First-principles data

r²SCAN ΔSCF on r²SCAN+rVV10 geometries gives a surface P atom (bonded to 2 In, and to O of the adsorbate; 1.3 Å above the adsorbate-free surface's top heavy atom) beside intact adsorbed O2 on bare InP(110) (coverage 0.68 per nm²) (remark: its lab check passed, but had no case like this; a bond of the surface opens) a core-level P 2p3/2 binding energy (from the vacuum level of the adsorbate-free surface, calibrated to one measured line) of 134.35 eV, a core-level P 2p3/2 binding-energy shift (relative to the substrate's own line) of 1.03 eV, an initial-state part of the P 2p3/2 shift (relative to the substrate's own line) of 0.64 eV and a final-state (screening) part of the P 2p3/2 shift (relative to the substrate's own line) of 0.39 eV.
PBEsol ΔSCF on r²SCAN+rVV10 geometries gives a P atom (bonded to 3 H, and to Hf of the surface) of intact adsorbed PH3 on amine-functionalized monoclinic HfO₂(001) bearing 3.8 bridging NH₂ and 3.8 bridging OH groups per square nanometer (surface concentration Γ = 0.95 nm⁻²) (remark: its lab check passed, but had no case like this; the surface is metastable, as it has a lower form) a core-level P 2p3/2 binding energy (from the vacuum level of the adsorbate-free surface, calibrated to one measured line) of 136.00 eV.